## low-density non-crystalline InGaZnO4 (mass density 4.75 g/cm³), Ga atom (bonded to 4 O at 1.81 to 1.87 Å), pristine structure from quench run 7
r2SCAN meta-GGA results
remark: such values missed their lab check; a learned potential made the glass
⁷¹Ga C_Q: -12.4 MHz
quadrupolar asymmetry parameter ηQ: 0.51